the reaction SiH3SiH2* → SiH3* + SiH2* on Si-terminated tetragonal WSi2(112) by rev-vdW-DF2 (remark: this method missed its lab check; no saddle, as the path falls straight to the products) -> energy of the proposed path's top above the adsorbed reactant 0.40 eV
silicon, V$_\text{Si}$–Li$_\text{i}$ complex, spin magnetic moments of 3 and 2 μB in charge states 0 and -1, respectively by HSE (remark: the spin is unsure; such values missed their lab check) -> relaxation energy (charge 0, from the geometry of charge -1) 0.17 eV, Huang Rhys factor (charge 0, from the geometry of charge -1) 9.0, effective phonon energy (charge 0, along the 0/-1 configuration coordinate) 19 meV, relaxation energy (charge -1, from the geometry of charge 0) 0.18 eV, Huang Rhys factor (charge -1, from the geometry of charge 0) 8.3, effective phonon energy (charge -1, along the 0/-1 configuration coordinate) 22 meV
wurtzite beryllium oxide, Li$_\text{Be}$ center by r²SCAN -> unpaired electrons (charge 0) 1, unpaired electrons (charge -1) 0.0
In-Ga-Zn oxide (amorphous, 2:1:1 metal atomic ratio), O atom (bonded to 2 In, 1 Ga and 1 Zn at 1.91 to 2.53 Å), quenched structure 1, no defects by r2SCAN with semicore states (remark: such values missed their lab check; a learned potential made the glass) -> quadrupole coupling C_Q of ¹⁷O 4.43 MHz
the gas-phase dissociative ionization e⁻ + Ru(allyl)(CO)2 → Ru(allyl)(CO)⁺ + CO + 2 e⁻ by r2SCAN-D4//ωB97X-D3(BJ) (remark: not checked against measurements) -> thermochemical threshold energy at 0 K 9.32 eV
Ta at the coincidence interface of Ru(0001) with β-Si3N4(0001), substituting on the most compressed Ru site, one solute atom per 1.58 nm², matched at 25:3 surface cells, rotated by 30°, Si3N4 strained by 2.6% and 2.6% by r²SCAN (remark: not checked against measurements; an idealized interface, with no sites tried inside the Si3N4) -> segregation energy from a substitutional site in bulk Ru (negative if bound) -0.60 eV
gaseous HfCl(OH)2⁻, singlet, anion of: chlorodihydroxohafnium by ωB97X-D3(BJ) -> Hirshfeld charge on the Hf atom 0.04 e, Hirshfeld charge on the Cl atom -0.37 e, Hirshfeld charge on each hydroxo ligand -0.34 e
gas-phase dissociation Co(allyl)(CO)3 → Co(allyl)(CO)2 + CO by PBE0-D3(BJ)//ωB97X-D3(BJ) (remark: not checked against measurements) -> bond dissociation energy at 0 K 1.05 eV
nickel monoaluminide (space group Pm-3m, #221), compressed along the [100] axis, cell otherwise free to relax by r²SCAN (remark: past the first instability in r2SCAN) -> volume change (at 12% compressive strain) -3.5 %, volume change (at 14% compressive strain) -4.5 %, volume change (at 16% compressive strain) -5.5 %, volume change (at 18% compressive strain) -6.6 %, volume change (at 20% compressive strain) -7.9 %, volume change (at 22% compressive strain) -8.9 %
ordered Ga$_{0.125}$Al$_{0.875}$N (space group Cm, #8), Mg$_\text{Ga}$ center, alloy with an ordered atomic arrangement by r²SCAN -> distance from the Mg atom to its nearest neighbour, N (charge 0) 1.99 Å, displacement of the Mg atom from the lattice site (charge 0) 0.10 Å, distance from the Mg atom to its nearest neighbour, N (charge -1) 2.02 Å, displacement of the Mg atom from the lattice site (charge -1) 0.02 Å
zirconia (space group Pca2$_1$, #29), B$_\text{Zr}$ center by DD-RSH-CAM (remark: this method missed its lab check) -> lowest stable charge -1 e
bixbyite (Ia-3) In$_2$O$_3$ with a hydroxylated (111) face carrying bridging OH at an areal density of 3.4 nm⁻², C atom (in C2H5S; bonded to 2 H, C and S) of the adsorbed product of the step OH* + EtSH → SEt* + H2O, coverage 0.56 × 10¹⁴ cm⁻² by r2SCAN+rVV10 (remark: the product may have lower forms) -> bond length C-H 1.09 Å, bond length C-C 1.52 Å, bond length C-S 1.84 Å, height above the adsorbate-free surface's top heavy atom 1.8 Å
OSG network (SiCOH) of composition Si$_{22}$C$_{22}$O$_{33}$H$_{66}$ with as many CH3 groups as silicon atoms, one CO molecule by r2SCAN+rVV10 (remark: not checked against measurements; the glass is a bond-switching model; may be too low, as a cell with no path isn't counted; in some cells a lower path may be missing, or the top is approximate, as no saddle converged, or what the saddle joins is unconfirmed) -> barrier to permeation (highest point of the easiest path through the glass, relative to the free gas, median over 4 cells) 0.14 eV, barrier to permeation with zero-point energy (highest point of the easiest path through the glass, relative to the free gas, median over 4 cells) 0.17 eV, barrier to diffusion (highest point of the easiest path through the glass, relative to the lowest site, median over 4 cells) 0.39 eV, barrier to diffusion with zero-point energy (highest point of the easiest path through the glass, relative to the lowest site, median over 4 cells) 0.40 eV
a free-standing (-111) film of 5 cation layers cut from monoclinic (P21/c) HfO2, 1×2 cell, bare by r2SCAN+rVV10 (remark: not checked against measurements; the k-mesh can miss a band edge) -> ionisation energy (mean of both faces) 6.84 eV, electron affinity (mean of both faces) 2.62 eV, calculated band gap (counting any surface states) 4.2 eV
gallium nitride, W$_\text{i}$ center, spin magnetic moments of 1 and 2 μB in charge states +3 and +2, respectively, metastable in charge state +2 by DD-r2SCAN (remark: such values missed their lab check) -> vertical emission energy if radiative (electron capture at charge +3) 0.83 eV, vertical photoionization energy (electron release from charge +2) 2.22 eV, vertical emission energy if radiative (hole capture at charge +2) 1.47 eV, vertical photoionization energy (hole release from charge +3) 2.86 eV
amorphous InGaZnO4 (cooled at 3 K/ps), O atom (neighbours Zn at 1.84 Å (which has 4 O), Zn at 1.91 Å (4 O), In at 2.03 Å (5 O); 2.3 Å from the defect) at an O vacancy holding one H (charge -1; as H on metal; the missing O was bonded to 2 In and 1 Zn; nearest metals In at 1.8 Å, In at 1.8 Å, Zn at 2.0 Å, Ga at 3.0 Å and Ga at 3.4 Å) by HSE06 ΔSCF on r2SCAN geometries (remark: not checked against measurements; a learned potential made the glass; metals trap two of the electrons, and in HSE06 such forms are almost never as stable as charge +1; without the cell's charged background, about 0.2 eV higher per unit of positive charge) -> core-level O 1s binding-energy shift (relative to its element's mean in the defect-free film) -0.96 eV